DFT results

KSrSb (P63/mmc) by GGA-PBEsol => lowest zone-center optical phonon frequency (negative if imaginary) 69.96 cm⁻¹
Sr2AgCuS2F2 (P-4m2) by GGA-PBEsol => lowest zone-center optical phonon frequency (negative if imaginary) -52.82 cm⁻¹, optical absorption threshold at 10 per micron 2.885 eV, reflectance at 589 nm 20.30 %, refractive index at 589 nm 2.623, imaginary part of the refractive index at 589 nm 0.195, refractive index at 193 nm 1.927
ZrTaSTe3 (P3m1) by rVV10 => lowest zone-center optical phonon frequency (negative if imaginary) 22.76 cm⁻¹
Mn3Co4Si (I4/mmm) by PET-OMat-S (machine-learned potential) => lowest zone-center optical phonon frequency (negative if imaginary) 180.9 cm⁻¹
Ca2ScNbO6 (P4/mmm) by PET-OMat-S (machine-learned potential) => lowest zone-center optical phonon frequency (negative if imaginary) -171.7 cm⁻¹
Fe3Al2Si (P-3m1) by SevenNet-l3i5 (machine-learned potential) => lowest zone-center optical phonon frequency (negative if imaginary) 204.3 cm⁻¹
MnCoFe2Ni2 (P2/m) by GGA-PBEsol => lowest zone-center optical phonon frequency (negative if imaginary) 138.0 cm⁻¹
K2HgSiTe4 (I-42m) by PET-MAD-S 1.6 (machine-learned potential) => lowest zone-center optical phonon frequency (negative if imaginary) 28.10 cm⁻¹
Pt5NiZn4 (P4/mmm) by MACE-MPA-0 (machine-learned potential) => lowest zone-center optical phonon frequency (negative if imaginary) 48.38 cm⁻¹
NaScAg2Cl6 (R3) by GGA-PBEsol => lowest zone-center optical phonon frequency (negative if imaginary) 36.65 cm⁻¹
Pd4Al3Ga3 (Pc) by PET-OMAD-S (machine-learned potential) => lowest zone-center optical phonon frequency (negative if imaginary) 64.51 cm⁻¹
BaCo2Si (P63/mmc) by MACE-MPA-0 (machine-learned potential) => lowest zone-center optical phonon frequency (negative if imaginary) 35.26 cm⁻¹
Mn2Fe5Co (P3m1) by SevenNet-l3i5 (machine-learned potential) => lowest zone-center optical phonon frequency (negative if imaginary) 60.08 cm⁻¹
Ni5InAs (P4/mmm) by SevenNet-0 (machine-learned potential) => lowest zone-center optical phonon frequency (negative if imaginary) 89.04 cm⁻¹
Ag2CuAu2 (I4mm) by GGA-PBEsol => lowest zone-center optical phonon frequency (negative if imaginary) 54.07 cm⁻¹
Zr3Nb3Ir2 (Pmm2) by PET-OMat-S (machine-learned potential) => lowest zone-center optical phonon frequency (negative if imaginary) 102.4 cm⁻¹